First-principles data

r²SCAN predicts that Y6RhSn2 (P-62m, hexagonal) has a Fermi-level DOS projected onto Y 4d orbitals (per eV per Y atom) of 0.77, a Fermi-level DOS projected onto Rh 4d orbitals (per eV per Rh atom) of 0.36, a Fermi-level DOS projected onto Sn 5s orbitals (per eV per Sn atom) of 0.015 and a Fermi-level DOS projected onto Sn 5p orbitals (per eV per Sn atom) of 0.35.
r2SCAN+rVV10 predicts that ThTe (Pm-3m) has a Fermi-level DOS projected onto Th 6d orbitals (per eV per Th atom) of 0.47, a Fermi-level DOS projected onto Th 5f orbitals (per eV per Th atom) of 0.23, a Fermi-level DOS projected onto Te 5s orbitals (per eV per Te atom) of 0.002 and a Fermi-level DOS projected onto Te 5p orbitals (per eV per Te atom) of 0.023.
r²SCAN predicts that BiAm3O3 (C2/m, monoclinic) has a Fermi-level DOS projected onto Bi 6s orbitals (per eV per Bi atom) of 0.029, a Fermi-level DOS projected onto Bi 6p orbitals (per eV per Bi atom) of 0.43, a Fermi-level DOS projected onto Am 6d orbitals (per eV per Am atom) of 0.10, a Fermi-level DOS projected onto Am 5f orbitals (per eV per Am atom) of 1.06 and a Fermi-level DOS projected onto O 2p orbitals (per eV per O atom) of 0.096.
r²SCAN predicts that Ti2NbPd8 (C2/m, monoclinic) has a Fermi-level DOS projected onto Ti 3d orbitals (per eV per Ti atom) of 0.83, a Fermi-level DOS projected onto Nb 4d orbitals (per eV per Nb atom) of 0.77 and a Fermi-level DOS projected onto Pd 4d orbitals (per eV per Pd atom) of 0.19.
r²SCAN predicts that CrRh4IrGa2 (P4/mmm, tetragonal) has a Fermi-level DOS projected onto Cr 3d orbitals (per eV per Cr atom) of 0.41, a Fermi-level DOS projected onto Rh 4d orbitals (per eV per Rh atom) of 0.50, a Fermi-level DOS projected onto Ir 5d orbitals (per eV per Ir atom) of 0.93, a Fermi-level DOS projected onto Ga 4s orbitals (per eV per Ga atom) of 0.050 and a Fermi-level DOS projected onto Ga 4p orbitals (per eV per Ga atom) of 0.19.
r²SCAN gives NaCe4N5 (C2/m) a Fermi-level DOS projected onto Ce 5d orbitals (per eV per Ce atom) of 0.21, a Fermi-level DOS projected onto Ce 4f orbitals (per eV per Ce atom) of 2.05 and a Fermi-level DOS projected onto N 2p orbitals (per eV per N atom) of 0.027.
r²SCAN gives WPd12In3 (P4/mmm, tetragonal) a Fermi-level DOS projected onto W 5d orbitals (per eV per W atom) of 1.15, a Fermi-level DOS projected onto Pd 4d orbitals (per eV per Pd atom) of 0.28, a Fermi-level DOS projected onto In 5s orbitals (per eV per In atom) of 0.11 and a Fermi-level DOS projected onto In 5p orbitals (per eV per In atom) of 0.18.
r²SCAN gives Zr2BeAs (P2_1/m, monoclinic) a Fermi-level DOS projected onto Zr 4d orbitals (per eV per Zr atom) of 0.78, a Fermi-level DOS projected onto As 4s orbitals (per eV per As atom) of 0.004 and a Fermi-level DOS projected onto As 4p orbitals (per eV per As atom) of 0.054.
r²SCAN predicts that CaMgIn (P-62m, hexagonal) has a Fermi-level DOS projected onto Ca 3d orbitals (per eV per Ca atom) of 0.23, a Fermi-level DOS projected onto In 5s orbitals (per eV per In atom) of 0.019 and a Fermi-level DOS projected onto In 5p orbitals (per eV per In atom) of 0.44.
r²SCAN gives Zr2Co2In (Cmmm, orthorhombic) a Fermi-level DOS projected onto Zr 4d orbitals (per eV per Zr atom) of 0.65, a Fermi-level DOS projected onto Co 3d orbitals (per eV per Co atom) of 0.33, a Fermi-level DOS projected onto In 5s orbitals (per eV per In atom) of 0.032 and a Fermi-level DOS projected onto In 5p orbitals (per eV per In atom) of 0.26.
r²SCAN predicts that IrGaGe2 (Cmcm, orthorhombic) has a Fermi-level DOS projected onto Ir 5d orbitals (per eV per Ir atom) of 0.25, a Fermi-level DOS projected onto Ga 4s orbitals (per eV per Ga atom) of 0.012, a Fermi-level DOS projected onto Ga 4p orbitals (per eV per Ga atom) of 0.10, a Fermi-level DOS projected onto Ge 4s orbitals (per eV per Ge atom) of 0.10 and a Fermi-level DOS projected onto Ge 4p orbitals (per eV per Ge atom) of 0.078.
r²SCAN predicts that YSc2Mg3 (P4/mmm, tetragonal) has a Fermi-level DOS projected onto Y 4d orbitals (per eV per Y atom) of 1.53 and a Fermi-level DOS projected onto Sc 3d orbitals (per eV per Sc atom) of 1.57.
r²SCAN predicts that CaPd2Sn (P63/mmc) has a Fermi-level DOS projected onto Ca 3d orbitals (per eV per Ca atom) of 0.32, a Fermi-level DOS projected onto Pd 4d orbitals (per eV per Pd atom) of 0.25, a Fermi-level DOS projected onto Sn 5s orbitals (per eV per Sn atom) of 0.045 and a Fermi-level DOS projected onto Sn 5p orbitals (per eV per Sn atom) of 0.85.
r²SCAN predicts that LaNiAuSi2 (I-4m2, tetragonal) has a Fermi-level DOS projected onto La 5d orbitals (per eV per La atom) of 0.48, a Fermi-level DOS projected onto La 4f orbitals (per eV per La atom) of 0.082, a Fermi-level DOS projected onto Ni 3d orbitals (per eV per Ni atom) of 0.65, a Fermi-level DOS projected onto Au 5d orbitals (per eV per Au atom) of 0.11 and a Fermi-level DOS projected onto Si 3p orbitals (per eV per Si atom) of 0.27.
r²SCAN predicts that thorium tetraboride (P4/mbm, tetragonal) has a Fermi-level DOS projected onto Th 6d orbitals (per eV per Th atom) of 0.26, a Fermi-level DOS projected onto Th 5f orbitals (per eV per Th atom) of 0.34 and a Fermi-level DOS projected onto B 2p orbitals (per eV per B atom) of 0.099.
r²SCAN gives Pt6In2H (Fm-3m) a Fermi-level DOS projected onto Pt 5d orbitals (per eV per Pt atom) of 0.67, a Fermi-level DOS projected onto In 5s orbitals (per eV per In atom) of 0.11, a Fermi-level DOS projected onto In 5p orbitals (per eV per In atom) of 0.097 and a Fermi-level DOS projected onto H 1s orbitals (per eV per H atom) of 0.016.
r²SCAN gives BaMg2Au2Ga2 (R-3m, rhombohedral) a Fermi-level DOS projected onto Ba 5d orbitals (per eV per Ba atom) of 0.80, a Fermi-level DOS projected onto Au 5d orbitals (per eV per Au atom) of 0.081, a Fermi-level DOS projected onto Ga 4s orbitals (per eV per Ga atom) of 0.040 and a Fermi-level DOS projected onto Ga 4p orbitals (per eV per Ga atom) of 1.01.
r²SCAN gives Mg8PdIn2 (Immm, orthorhombic) a Fermi-level DOS projected onto Pd 4d orbitals (per eV per Pd atom) of 0.084, a Fermi-level DOS projected onto In 5s orbitals (per eV per In atom) of 0.073 and a Fermi-level DOS projected onto In 5p orbitals (per eV per In atom) of 0.63.
r²SCAN predicts that La3Ru3Ga (Cmcm, orthorhombic) has a Fermi-level DOS projected onto La 5d orbitals (per eV per La atom) of 0.42, a Fermi-level DOS projected onto La 4f orbitals (per eV per La atom) of 0.050, a Fermi-level DOS projected onto Ru 4d orbitals (per eV per Ru atom) of 0.64, a Fermi-level DOS projected onto Ga 4s orbitals (per eV per Ga atom) of 0.059 and a Fermi-level DOS projected onto Ga 4p orbitals (per eV per Ga atom) of 0.36.
r²SCAN predicts that Sc2ReSi2 (P4/mbm, tetragonal) has a Fermi-level DOS projected onto Sc 3d orbitals (per eV per Sc atom) of 0.46, a Fermi-level DOS projected onto Re 5d orbitals (per eV per Re atom) of 0.63 and a Fermi-level DOS projected onto Si 3p orbitals (per eV per Si atom) of 0.12.
r²SCAN gives Mg5Ni6Al (Immm, orthorhombic) a Fermi-level DOS projected onto Ni 3d orbitals (per eV per Ni atom) of 0.36 and a Fermi-level DOS projected onto Al 3p orbitals (per eV per Al atom) of 0.37.
r²SCAN predicts that CoPd4Ag (P4/mmm, tetragonal) has a Fermi-level DOS projected onto Co 3d orbitals (per eV per Co atom) of 1.77, a Fermi-level DOS projected onto Pd 4d orbitals (per eV per Pd atom) of 0.51 and a Fermi-level DOS projected onto Ag 4d orbitals (per eV per Ag atom) of 0.068.
r²SCAN predicts that Zr6NiPb2 (P-62m) has a Fermi-level DOS projected onto Zr 4d orbitals (per eV per Zr atom) of 1.03, a Fermi-level DOS projected onto Ni 3d orbitals (per eV per Ni atom) of 0.45, a Fermi-level DOS projected onto Pb 6s orbitals (per eV per Pb atom) of 0.008 and a Fermi-level DOS projected onto Pb 6p orbitals (per eV per Pb atom) of 0.23.
r²SCAN gives Sc5Pd2Ga5 (Immm) a Fermi-level DOS projected onto Sc 3d orbitals (per eV per Sc atom) of 0.86, a Fermi-level DOS projected onto Pd 4d orbitals (per eV per Pd atom) of 0.29, a Fermi-level DOS projected onto Ga 4s orbitals (per eV per Ga atom) of 0.024 and a Fermi-level DOS projected onto Ga 4p orbitals (per eV per Ga atom) of 0.50.
r²SCAN predicts that Ca6Pd2In (Immm, orthorhombic) has a Fermi-level DOS projected onto Ca 3d orbitals (per eV per Ca atom) of 0.46, a Fermi-level DOS projected onto Pd 4d orbitals (per eV per Pd atom) of 0.094, a Fermi-level DOS projected onto In 5s orbitals (per eV per In atom) of 0.028 and a Fermi-level DOS projected onto In 5p orbitals (per eV per In atom) of 0.76.
r²SCAN gives Ba5AuZn4 (P4/mmm, tetragonal) a Fermi-level DOS projected onto Ba 5d orbitals (per eV per Ba atom) of 1.07, a Fermi-level DOS projected onto Au 5d orbitals (per eV per Au atom) of 0.066 and a Fermi-level DOS projected onto Zn 3d orbitals (per eV per Zn atom) of 0.006.
r²SCAN predicts that YPd2Ga4 (Pnma, orthorhombic) has a Fermi-level DOS projected onto Y 4d orbitals (per eV per Y atom) of 0.51, a Fermi-level DOS projected onto Pd 4d orbitals (per eV per Pd atom) of 0.17, a Fermi-level DOS projected onto Ga 4s orbitals (per eV per Ga atom) of 0.067 and a Fermi-level DOS projected onto Ga 4p orbitals (per eV per Ga atom) of 0.28.
r²SCAN predicts that Ta6SnSb (Pm-3, cubic) has a Fermi-level DOS projected onto Ta 5d orbitals (per eV per Ta atom) of 0.88, a Fermi-level DOS projected onto Sn 5s orbitals (per eV per Sn atom) of 0.011, a Fermi-level DOS projected onto Sn 5p orbitals (per eV per Sn atom) of 0.097, a Fermi-level DOS projected onto Sb 5s orbitals (per eV per Sb atom) of 0.007 and a Fermi-level DOS projected onto Sb 5p orbitals (per eV per Sb atom) of 0.070.
r²SCAN predicts that Y4Al5Si6 (Cmc2_1, orthorhombic) has a Fermi-level DOS projected onto Y 4d orbitals (per eV per Y atom) of 0.64, a Fermi-level DOS projected onto Al 3p orbitals (per eV per Al atom) of 0.20 and a Fermi-level DOS projected onto Si 3p orbitals (per eV per Si atom) of 0.18.
r²SCAN predicts that Ta2V3Mo (R-3m, rhombohedral) has a Fermi-level DOS projected onto Ta 5d orbitals (per eV per Ta atom) of 0.16, a Fermi-level DOS projected onto V 3d orbitals (per eV per V atom) of 0.40 and a Fermi-level DOS projected onto Mo 4d orbitals (per eV per Mo atom) of 0.14.
r²SCAN predicts that Hf2Cu2Ga (P4/mbm, tetragonal) has a Fermi-level DOS projected onto Hf 5d orbitals (per eV per Hf atom) of 0.79, a Fermi-level DOS projected onto Cu 3d orbitals (per eV per Cu atom) of 0.14, a Fermi-level DOS projected onto Ga 4s orbitals (per eV per Ga atom) of 0.013 and a Fermi-level DOS projected onto Ga 4p orbitals (per eV per Ga atom) of 0.31.
r²SCAN predicts that BaPdGa (C2/m, monoclinic) has a Fermi-level DOS projected onto Ba 5d orbitals (per eV per Ba atom) of 0.40, a Fermi-level DOS projected onto Pd 4d orbitals (per eV per Pd atom) of 0.18, a Fermi-level DOS projected onto Ga 4s orbitals (per eV per Ga atom) of 0.047 and a Fermi-level DOS projected onto Ga 4p orbitals (per eV per Ga atom) of 0.79.